Computed values

* Al_5 cluster on monolayer MoSe2, most favorable stacked or standing-up configuration: r²SCAN+rVV10 shortest Al-Al bond length in the cluster 2.58 Å, nearest-neighbour distance to surface Se 2.64 Å, sum of the Bader charges of the cluster atoms 1.15 e, cluster-projected net spin moment, Hirshfeld scheme 0.3 μ_B, adhesion energy of the cluster to the support, without cluster relaxation energy (positive = attractive) 1.83 eV